Formula	Symmetry	Functional	Formation energy [eV per atom]
Zr4AuIn3	P4/mmm	r2SCAN	-0.47